First-principles data

Q: What does hybrid DFT (HSE06) give for SnAu$_2$Sc$_2$Ge [P$\bar{4}$m2, #115]?
A: The calculated bandgap is 0.4 eV.